Compound; Symmetry; Method; Spectral width of the hyperbolic regime [eV]; Average interband contribution to Im(ε) in the 800–2500 nm range
SrAu2Sn2; C2/m; r2SCAN; 0.00; 16
Y2MgCu4Ga3; P-4m2; r2SCAN; 0.00; 33
MgPt2Zn5; Immm; r2SCAN; 0.00; 42
monoclinic Pd2IrSe6; C2/m, No. 12; r2SCAN+rVV10; 0.00; 38
hexagonal La6Ni4RuAl3Sn; P-6m2, No. 187; r2SCAN; 0.00; 39
orthorhombic Sr2AuSn6; Amm2, No. 38; r2SCAN; 0.00; 33
Sr2Pt9Al16; Immm; r2SCAN; 0.00; 37
monoclinic CuZn13; C2/m, No. 12; r2SCAN; 0.00; 80
tetragonal Zr5Mo; P4/mmm, No. 123; r2SCAN; 0.00; 45
monoclinic Ba3Au4Zn7; C2/m, No. 12; r2SCAN; 0.00; 42
tetragonal NiTh5Se4; I4/m, No. 87; r2SCAN+rVV10; 0.00; 33
orthorhombic Sr3AgGa2; Cmmm, No. 65; r2SCAN; 0.00; 30